## K4CuGe2O7 (space group P-1)
r2SCAN results
net spin moment: 0.0 μ_B/atom

## F9NiRb3Zn2 (space group P-3m1, No. 164)
r²SCAN+U shifted to the HSE06 gap results
long-wavelength refractive index: 1.53
electronic dielectric constant: 2.33
index of refraction at 589 nm: 1.53
optical anisotropy Δn in the long-wavelength limit: 0.000
Δn(589 nm): 0.001
ν_d: 87

## GaScSn2 (space group P4/mmm, No. 123)
r2SCAN results
Ga quadrupolar coupling magnitude: 23.6 MHz
highest-frequency Ga NQR line: 11.8 MHz
electric field gradient (EFG) V_zz at tin nuclei: 12.7 ×10²¹ V/m²
EFG asymmetry parameter η at the Sn site: 0.44

## double perovskite Ca2MgO6W
r2SCAN results
binding energy per atom relative to free atoms (SOC included): 6.06 eV/atom

## K3SbS3 (space group P213)
r²SCAN+rVV10 results
energy above hull (E_hull): 0.0 meV per atom
cohesive energy: 3.29 eV/atom
volumetric mass density: 2.69 g/cm3
formation energy per atom including spin-orbit coupling: -1.171 eV/atom

## MgCo4(P2O7)4 (space group P1)
r²SCAN+U results
mean atoms-in-molecules (AIM) charge on Mg: 1.80 e
mean atoms-in-molecules (AIM) charge on Co: 1.87 e
mean atoms-in-molecules (AIM) charge on P: 3.88 e
mean atoms-in-molecules (AIM) charge on O: -1.44 e

## AgBiO6Te (space group P-31c, No. 163)
r2SCAN results
(ρλ)_max (worst transport axis): 175 ×10⁻¹⁶ Ω m²

## Co2MnTe6 (space group C2/m, No. 12)
r²SCAN+rVV10 results
magnitude of the spin contribution to the manganese magnetic moment in the presence of SOC: 3.39 μB
net spin moment μ_S from a spin-orbit calculation: 2.76 μB per formula unit

## Rh2Zn3Sn2 (space group P63/mmc)
r2SCAN results
mean ε2 over 800–2500 nm (interband only, no Drude term): 30

## Bi2In4Mg (space group Cmmm, No. 65)
r²SCAN+rVV10 results
real part of the relative permittivity at 633 nm: -20
imaginary dielectric function ε_2(633 nm): 19

## Co3CuF12Rb2 (space group P-1, No. 2)
r²SCAN+U shifted to the HSE06 gap results
RI at 589 nm (59° from the c axis): 0.65
RI at 589 nm (58° from the c axis): 1.33
refractive index at 589 nm for light polarized at 43° to b: 1.63

## NNdO4 (space group Pcca, No. 54)
r²SCAN+rVV10 shifted to the HSE06 gap results
remark: 4f levels left out
direct absorption onset at α = 1 μm⁻¹: 4.51 eV
theoretical absorption onset relative to the band gap: 0.03 eV
direct absorption onset at α = 10 μm⁻¹: 4.94 eV
α at 589 nm (direct transitions only): 0.00 per μm
theoretical maximum power conversion efficiency of a 0.5 μm thick solar cell from direct absorption: 0.0 %